Simulation summary

When Ta₂Zn₃Al₃ (Pmmm, orthorhombic) is calculated with BEEF-vdW, the average DOS within approximately ±0.4 eV of the Fermi level is 0.331 states/eV per atom.

We ran DFT-PBEsol on a Hf-for-Zr substitution in Zr₂Ni₂GeSb (Fdd2, orthorhombic) (1 in 8) and found that its average DOS within approximately ±0.4 eV of the Fermi level is 0.397 states/eV per atom.

When HfTiPd₂Ge₄ (P4mm, tetragonal) is calculated with DFT-PBEsol, the average DOS within approximately ±0.4 eV of the Fermi level is 0.554 states/eV per atom.

We ran DFT (LDA) on 312 MAX phase Zr₃C₂Sn and found that its average DOS within approximately ±0.4 eV of the Fermi level is 0.274 states/eV per atom.

We ran WC on a neutral Nb vacancy in NbMoN₂ (P6̄m2, hexagonal) (36-atom cell) and found that its average DOS within approximately ±0.4 eV of the Fermi level is 0.365 states/eV per atom.

When SrNbO3 (I4/mcm) is calculated with r2SCAN+rVV10, the average DOS within approximately ±0.4 eV of the Fermi level is 0.252 states/eV per atom.

We ran MS-PBEl on a neutral Pd vacancy (next to 2 Au, 8 Pd and 2 Zn) in Pd6AuZn (P4/mmm) (32-atom cell) and found that its average DOS within approximately ±0.4 eV of the Fermi level is 0.911 states/eV per atom.

We ran rev-vdW-DF2 on a neutral Ir vacancy in Sc₃Ir₃Ge₂Si (P31m, trigonal) (27-atom cell) and found that its average DOS within approximately ±0.4 eV of the Fermi level is 0.428 states/eV per atom.

When a Sb-for-Mg substitution in spinel Mg₂VO₄ (1 in 8) is calculated with DFT-HSE06, the average DOS within approximately ±0.4 eV of the Fermi level is 0.019 states/eV per atom, the net spin magnetization integrated over the cell is 5 μB and the maximum local spin moment is 1.552 μB.

When Zr2O (P-3m1) is calculated with DFT-PBEsol, the average DOS within approximately ±0.4 eV of the Fermi level is 0.392 states/eV per atom.

When a Ge-for-As substitution (next to 3 Mo and 1 Nb) in MoNbAs₃ (C2/m, monoclinic) (1 in 18) is calculated with DFT-r2SCAN, the average DOS within approximately ±0.4 eV of the Fermi level is 0.445 states/eV per atom.

When Mo3VS4Te4 (Imm2) is calculated with HSEsol, the average DOS within approximately ±0.4 eV of the Fermi level is 0.275 states/eV per atom.